[RPBE+U] tetragonal Na3PO4 (space group No. 121), at the lattice parameters of Na3VO4: average electron effective mass = 0.51 m_0
[DFT (PBEsol)] trigonal TiSi3C4 (space group No. 156): average electron effective mass = 0.44 m_0
[DFT (LDA)] alpha-GeSe (space group No. 62), uniaxial strain ε = -1.5% along [001]: average electron effective mass = 0.24 m_0
[PBEsol+SOC] orthorhombic MgZnSSe (space group No. 25), uniaxial strain ε = -1% along [001]: average electron effective mass = 0.17 m_0
[DFT (PBE)] GaInO3 (space group R3c), +3% biaxial strain in the (0001) plane, other dimensions held: average electron effective mass = 0.13 m_0
[DFT (PBEsol)] trigonal Ga3P2As (space group No. 156), [1-100], [0001] shear strain component = +1.8% (remark: doubtful): average electron effective mass = 0.18 m_0
[PBE+D3(BJ)] monoclinic Al3B5N8 (space group No. 6): average electron effective mass = 1.16 m_0
[DFT (PBE)] tetragonal PbZrO2Se (space group No. 99), +1% (100) biaxial strain (remark: doubtful): average electron effective mass = 0.53 m_0
[DFT (PBE)] rhombohedral ordered Sn0.2Si0.8C (space group No. 160): average electron effective mass = 0.34 m_0
[r2SCAN+D4] monoclinic CaMgCl4 (space group No. 12): average electron effective mass = 0.59 m_0
[DFT (PBEsol)] orthorhombic Ba3HfZr2O9 (space group No. 65): average electron effective mass = 0.47 m_0
[rev-vdW-DF2] tetragonal BaCdAsF (space group No. 129), ε = +3% along [001], all other strain components zero: average electron effective mass = 0.18 m_0
[PBEsol+SOC] orthorhombic Al3PAs2 (space group No. 44), uniaxial strain ε = +1% along [010]: average electron effective mass = 0.32 m_0
[DFT (PBE)] rhombohedral CdInAlO4 (space group No. 160) (remark: doubtful: the differences between the cells may be largely numerical noise or rounding): average electron effective mass = 0.21 m_0
[SCAN] tetragonal Li2BaTa2O7 (space group No. 139), uniaxial strain ε = +0.75% along [110]: average electron effective mass = 0.45 m_0
[PBE+D3(BJ)] diopside (CaMgSi2O6) (space group C2/c), +2% biaxial strain in the (001) plane: average electron effective mass = 0.44 m_0
[DFT (PBEsol)] hexagonal Sc2GaAlO6 (space group No. 187): average electron effective mass = 0.54 m_0
[PBE+D3(BJ)] trigonal ordered MoSe1.5Te0.5 (space group No. 156), +0.75% (0001) biaxial strain: average electron effective mass = 0.55 m_0
[DFT (LDA)] periclase (MgO), uniaxial strain ε = +3% along [111]: average electron effective mass = 0.36 m_0
[DFT (PBE)] Al5PAs4 (space group R3m): average electron effective mass = 0.33 m_0
[GFN1-xTB (tight binding)] hexagonal ordered W0.75Mo0.25Se2 (space group No. 187), -0.5% (0001) biaxial strain: average electron effective mass = 0.86 m_0
[GLLB-SC] tetragonal Cu4TiS4 (space group No. 121), -4.5% (001) biaxial strain: average electron effective mass = 0.85 m_0
[PBE+D3(BJ)] AlB7N8 (space group Cm), at 4 GPa: average electron effective mass = 1.70 m_0
[DFT (PBEsol)] orthorhombic Pb4SSeTe2 (space group No. 25), +1.6% (010) biaxial strain (remark: doubtful: the gap is so narrow that the bands may be inverted): average electron effective mass = 0.12 m_0
[GLLB-SC] defect chalcopyrite ZnGa2S4 (space group I-4), -1% uniaxial strain along [100]: average electron effective mass = 0.25 m_0
[DFT (PBE)] tetragonal ZnSnPb2O4 (space group No. 107) (remark: doubtful): average electron effective mass = 0.48 m_0
[DFT (PBE)] cubic BaSrTi2O6 (space group No. 225): average electron effective mass = 0.59 m_0
[WC] Sn2WSiO8 (space group R3m): average electron effective mass = 0.56 m_0
[DFT (r2SCAN)] cubic ordered Ge0.5Sn2.5N4 (space group No. 216), uniaxial strain ε = +3% along [001]: average electron effective mass = 0.12 m_0
[DFT (PBEsol)] monoclinic GaBiAl2O6 (space group No. 6): average electron effective mass = 3.22 m_0
[DFT (LDA)] orthorhombic Al3P2As (space group No. 25): average electron effective mass = 0.30 m_0
[DFT (PBEsol)] monoclinic ScGa4Al3N8 (space group No. 6), ε = -3% along [100], all other strain components zero: average electron effective mass = 0.26 m_0